{"formula": "a free-standing (001) film of 2 cation layers cut from monoclinic (P21/c) HfO2", "case": "with 2 H2O taken up on each face per 26 Å² cell", "xc": "r2SCAN+rVV10", "remark": "this method missed its lab check", "surface energy γ (mean of both faces, relative to the crystal and free H2O at 0 K) [J/m2]": -0.05, "adsorption energy per H₂O relative to the bare film (negative if favorable) [eV]": -1.885}
{"formula": "isolated slab with 6 metal-atom layers built from bulk antipolar Pbca ZrO₂ in the (001) orientation", "case": "indexed on a 10.1 × 5.3 × 5.1 Å cell, at -1.5% biaxial strain, bare", "xc": "r2SCAN+rVV10", "remark": "not checked against measurements", "surface energy γ (mean of both faces, relative to the equally strained crystal) [J/m2]": 2.04, "total energy minus that of the strain-free bulk P21/c structure [meV per cation]": 589.3, "energy of the equally strained parent crystal relative to the unstrained bulk monoclinic (P21/c) phase [meV per cation]": 44.3, "magnitude of the vacuum-level step across the film [eV]": 0.00}
{"formula": "free-standing (101) slab of tetragonal (P42/nmc) Hf₀.₅Zr₀.₅O₂ with 5 cation layers", "case": "indexed on a 3.6 × 3.6 × 5.2 Å cell, Hf and Zr in alternate planes, with 1 HCl taken up on each face per 45 Å² cell", "xc": "LDA on r2SCAN+rVV10 geometries", "remark": "not checked against measurements", "surface energy γ (mean of both faces, relative to the crystal and free HCl at 0 K) [J/m2]": 0.66, "relative energy (references: bulk monoclinic P21/c and free HCl, 0 K) [meV per cation]": 269.5, "E(parent bulk) − E(monoclinic P21/c bulk) [meV per cation]": 84.7, "adsorption energy per HCl relative to the bare film (negative if favorable) [eV]": -2.214}